Computed values

We ran GGA-PBEsol on Sc2InAlN4 (space group P4mm) (+1.5% biaxial strain in the (001) plane) and found that its energy difference ΔE with respect to the unstrained lattice is 5.206 meV/atom and its average of the two in-plane principal stresses (tension taken as positive) is 5.108 GPa.
We ran SCAN on B4Ta (space group No. 194) and found that its V/N is 8.6 Å³ per atom.
When Cs2Rb2OI2 (space group I4/mmm) is calculated with r2SCAN+D3(BJ)-ATM, the V/N is 42.5 Å³ per atom.
When wurtzite CdTe (space group No. 186) (+3% shear strain between [11-20] and [1-100]) is calculated with LDA, the minimum optical phonon frequency ω_min at the Γ point (imaginary modes negative) is 24.18 cm^-1.
We ran LDA on Al2CuRh2 (space group No. 156) and found that its V/N is 14.4 Å³ per atom.
When SbSc3Te2 (space group No. 71) is calculated with HISS+SOC, the V/N is 25.1 Å³ per atom.
When GaHfIrMg (space group No. 216) is calculated with r²SCAN (remark: without LO-TO splitting), the ω_max(Γ) is 282 cm^-1.
We ran HSE on Al2CNTa4 (space group No. 164) and found that its calculated VBM–CBM gap is 0.00 eV.
We ran GGA-PBEsol on scheelite CaO4W (-2% uniaxial strain along [001]) and found that its energy difference ΔE with respect to the unstrained lattice is 1.821 meV/atom and its uniaxial stress σ (positive in tension) is -2.312 GPa.
We ran HISS+SOC on B4TaV (space group No. 191) (1 + 1 superlattice) and found that its V/N is 8.2 Å³ per atom.
We ran r²SCAN on BrCl3PdRb2 (space group No. 38) (remark: doubtful) and found that its conduction-band effective mass is 1.14 m_0.
When CLaMo2Si2 (space group No. 123) is calculated with PET-OMAD-S (machine-learned potential), the minimum optical phonon frequency ω_min at the Γ point (imaginary modes negative) is 112.8 cm^-1.